formula, symmetry, case, theory, remark, result, expt.
Mg3Y3PdAuCu, P3, -, DFT-LDA, -, density of states N(E) averaged over approximately EF ± 0.4 eV 0.774 states/eV per atom, -
WInO4, I4_1/a, -, GGA-PBEsol, -, atomic volume 12.1 Å^3/atom, -
aluminum phosphate, Cmcm, "tin dopant on a phosphorus site (Sn(P)), 1 of 8 replaced", vdW-DF2, doubtful: it includes the strain energy of another functional's geometry, ΔE_sub 6.30 eV, -
Bi3Te2Se2, C2/m, "bromine dopant on a selenium site (Br(Se)), doped with 25% bromine", GGA-PBEsol, -, lattice parameter a 14.09 Å; lattice parameter b 4.487 Å; c-axis lattice parameter 7.273 Å; mean distance between the dopant and its 5 nearest neighbours 3.160 Å; atomic volume change ΔΩ/Ω0 1.608 %, -
DyTiGe, -, "(001)-oriented slab, ≈8 Å thick, Dy → Sc substitution at the outermost Dy sites", GGA-PBEsol, -, theoretical E_gap 0.00 eV, -
SnNi2Se3, P-3m1, -, DFT-LDA, doubtful: it includes the strain energy of another functional's geometry, formation energy from the elements -0.25 eV per atom, -
TiMoC, -, "(11-20) film, about 8 Å thick, with Hf for the outermost Ti", MS-PBEl, -, work function φ 3.13 eV, -
InSb3S2Te4, P1, -, vdW-DF, doubtful: it includes the strain energy of another functional's geometry, formation energy from the elements -0.20 eV per atom, -
Sc6IrTe2, P31m, "chlorine dopant on a tellurium site (Cl(Te)), 1 of 12 replaced", PET-OMat-S (machine-learned potential), -, ΔE_sub 0.71 eV, -
Be12Au, I4/mmm, "Ag substituting for Au, 1 in 4", HSE, -, density of states N(E) averaged over approximately EF ± 0.4 eV 0.198 states/eV per atom, -
Ag2Cu3(101), P4/mmm, t_film = 8.3 Å, WC, doubtful, density of states N(E) averaged over approximately EF ± 0.2 eV 0.327 states/eV per atom, -
ZrGa2Al3, C2/c, -, GGA-PBEsol, without LO-TO splitting, top zone-centre optical mode 348 cm^-1, -
ordered In0.5Al0.5Sb(010), Cm, t_film = 5.6 Å, r²SCAN+D3(BJ), -, work function φ 4.34 eV, -
rock-salt tin selenide, -, "lead dopant on a tin site (Pb(Sn)), 1 of 16 replaced", r²SCAN, -, lattice parameter a 6.033 Å; mean distance between the dopant and its 6 nearest neighbours 3.054 Å; atomic volume change ΔΩ/Ω0 0.531 %, -
LiTlCl4, C2/m, "two-dimensional (2D) nanosheet, number of layers: 1", DFT-LDA, doubtful, directional harmonic mean hole mass ⟨1/mh*⟩⁻¹ 3.496 m_e, -
strontium aluminum niobate, Fm-3m, "iridium dopant on an aluminum site (Ir(Al)), 1 of 4 replaced", GGA-PBEsol, -, ΔE_sub 6.50 eV, -
Sn3Ge4, R-3m, "gallium dopant on a germanium site (Ga(Ge)) (site 2 of 4), 1 of 24 replaced", GGA-PBEsol, doubtful: it relaxed to a cell whose proportions differ from the given one's by over 8%, density of states N(E) averaged over approximately EF ± 0.4 eV 0.130 states/eV per atom, -
CrZnSF5, P1, "Al substituting for Zn (4-fold site), 1 in 4", HSE, -, theoretical maximum gap around the Fermi energy 2.260 eV; theoretical occupied-unoccupied gap 2.260 eV; total magnetic moment per cell 11 μ_B; max. atomic spin moment ms 2.565 μ_B, -
TaW3S7Te, P3m1, "neutral S vacancy (site 7 of 7), 36-atom cell", r²SCAN+SOC, -, density of states N(E) averaged over approximately EF ± 0.4 eV 0.138 states/eV per atom, -
Ca2VIr3, P6_3/mmc, -, GGA-PBEsol, -, density of states N(E) averaged over approximately EF ± 0.4 eV 0.708 states/eV per atom; G_Hill 63.98 GPa; Young's modulus (Voigt–Reuss–Hill average) 169.7 GPa; C11 292.9 GPa; C12 107.5 GPa; C13 104.6 GPa, -
TiV2WN2(010), Imm2, t_film = 6.3 Å, MACE-MPA-0 (machine-learned potential), -, γ_surf 1.87 J/m2, -
CoGa3, P4_2/mnm, -, GGA-PBEsol, -, lattice parameter a 6.192 Å; c-axis lattice parameter 6.378 Å; mass per unit volume 7.282 g/cm³; mean distance to the closest neighbouring atom 2.350 Å; shortest interatomic distance 2.346 Å, "a = 6.26, c = 6.48 Å (CoGa3 type, tP16)"
SrZnOTe, P63mc, "(11-20) surface, 6.2 Å film", HSE, -, γ_surf 0.46 J/m2, -
D019 Ni3In, -, "palladium dopant on a nickel site (Pd(Ni)), 1 of 18 replaced", GGA-PBEsol, -, ΔE_sub -0.27 eV, -